silanol-terminated alpha-cristobalite SiO<sub>2</sub> (101) surface, 4.9 OH nm⁻², all single silanols, etch step (*CH2)(*O)2SiF + H(g) → (*O)2SiHF + *CH2• (H• breaking the Si-C back bond, from the Si side; CH2 in place of one of the site's O neighbours), 1.63 nm² cell; rev-vdW-DF2//r²SCAN+rVV10 (remark: not checked against measurements); adsorption energy before reaction (negative if bound): -0.06 eV; reaction energy (from the separated reactants to the product): 0.36 eV
Si(100)-(2×1):Cl with one Cl on each dimer atom, etch step (*Ge)(*Si)(*SiCl)SiCl + HCl(g) → (*Ge)(*Si)SiCl2 + *SiHCl (HCl breaking the Si-Si dimer bond; Ge in place of one of the site's Si neighbours), 1.18 nm² cell; RPBE//r²SCAN+rVV10 (remark: not checked against measurements); adsorption energy before reaction (negative if bound): 0.05 eV; reaction energy (from the separated reactants to the product): 0.82 eV